{"compound": "B4Cr2Nb", "space_group": "Immm, orthorhombic", "method": "r2SCAN-L", "remark": "doubtful: it includes the strain energy of another functional's geometry", "heat of formation [eV atom⁻¹]": -0.50}
{"compound": "Hg5PbS6", "space_group": "P3m1, trigonal", "method": "DFT-LDA", "remark": "doubtful: it includes the strain energy of another functional's geometry", "heat of formation [eV atom⁻¹]": -0.28}
{"compound": "Cu4IrTi", "space_group": "F-43m, cubic", "method": "PET-OMAD-S (machine-learned potential)", "heat of formation [eV atom⁻¹]": -0.18}
{"compound": "ordered Ba0.25Sr0.25Ca0.5S2", "space_group": "P422, tetragonal", "method": "SCAN", "remark": "doubtful: it includes the strain energy of another functional's geometry", "heat of formation [eV atom⁻¹]": -1.62}
{"compound": "TiSn3S8", "space_group": "P3m1", "method": "PET-OMat-S+D3(BJ) (machine-learned potential)", "heat of formation [eV atom⁻¹]": -0.74}
{"compound": "CoLiNi2", "space_group": "P4/mmm, tetragonal", "method": "MS1", "heat of formation [eV atom⁻¹]": 0.03}
{"compound": "AlB4Mn2Mo", "space_group": "Pmmm, orthorhombic", "method": "DFT (PBEsol)", "heat of formation [eV atom⁻¹]": -0.46}
{"compound": "Cu9Ga2Zn", "space_group": "P4/mmm, tetragonal", "method": "r2SCAN meta-GGA", "remark": "doubtful: it includes the strain energy of another functional's geometry", "heat of formation [eV atom⁻¹]": -0.09}
{"compound": "Co3Ni2Si5", "space_group": "C2/m, monoclinic", "method": "r2SCAN meta-GGA", "heat of formation [eV atom⁻¹]": -0.29}
{"compound": "InPd4Sc2Zn", "space_group": "R-3m, rhombohedral", "method": "r2SCAN meta-GGA", "heat of formation [eV atom⁻¹]": -0.84}
{"compound": "ordered Sc0.4In0.2Ga0.4N", "space_group": "P-1, triclinic", "system": "ordered P-1 structure with 56% unlike-atom pairs", "method": "GAM", "remark": "doubtful: it includes the strain energy of another functional's geometry", "heat of formation [eV atom⁻¹]": -0.18}
{"compound": "Mg5OSe4", "space_group": "Immm, orthorhombic", "method": "MS2", "heat of formation [eV atom⁻¹]": -1.46}
{"compound": "Ba4NiP", "space_group": "P2/m, monoclinic", "method": "DFT (PBEsol)", "heat of formation [eV atom⁻¹]": -0.35}
{"compound": "Ta2S5", "space_group": "Cmmm", "method": "DFT (PBEsol)", "heat of formation [eV atom⁻¹]": -0.65}
{"compound": "Ag4Cl5Cu", "space_group": "R3m, rhombohedral", "method": "vdW-DF-C09", "remark": "doubtful: it includes the strain energy of another functional's geometry", "heat of formation [eV atom⁻¹]": -0.45}
{"compound": "Mg4PtRh", "space_group": "Cmmm, orthorhombic", "method": "WC", "remark": "doubtful: it includes the strain energy of another functional's geometry", "heat of formation [eV atom⁻¹]": -0.50}